## monoclinic ordered MoS<sub>0.75</sub>Te<sub>1.25</sub> (Pm), isolated sheet, 1 layer thick
DFT-LDA results
remark: doubtful
vacuum work function: 4.57 eV

## θ-Al<sub>2</sub>Cu (I4/mcm), (101) face, 9.5 Å slab
GGA-PBEsol results
vacuum work function: 4.41 eV

## monoclinic FePdSi<sub>2</sub> (P2<sub>1</sub>), (100) face, 13.9 Å slab
r2SCAN meta-GGA results
remark: doubtful
vacuum work function: 4.48 eV

## 1T-CrTe<sub>2</sub>, isolated sheet, 2L
DFT-LDA results
vacuum work function: 5.23 eV

## ordered Ga<sub>0.25</sub>Al<sub>0.75</sub>, (100)-oriented film, film thickness ~13 Å, {211}-oriented with respect to the parent cubic axes
GGA-PBEsol results
vacuum work function: 4.27 eV

## orthorhombic ZrGaH<sub>3</sub> (Cmcm), (001) face, 5.5 Å slab
DFT-LDA results
vacuum work function: 4.49 eV

## Pd3B (Pnma), (001) surface, 7.2 Å film
r2SCAN+rVV10 results
vacuum work function: 4.95 eV

## orthorhombic CoAuGeSi (Pmn2<sub>1</sub>), (100) face, 5.4 Å slab
RPBE results
vacuum work function: 4.23 eV

## monoclinic PtPdSi (C2/m), (100) face, 9.8 Å slab
GGA-PBEsol results
vacuum work function: 4.81 eV

## orthorhombic RhGe, (100) face, 5.7 Å slab
GGA-PBEsol results
vacuum work function: 4.85 eV

## IrRhAl2 (P4/mmm), (110) surface, 6.3 Å film
r2SCAN meta-GGA results
vacuum work function: 4.93 eV

## PbBi, (110)-oriented film, slab thickness ca. 12 Å, Miller indices {100} in the underlying cubic lattice, In substitution at the outermost Pb positions
GGA-PBE results
vacuum work function: 3.77 eV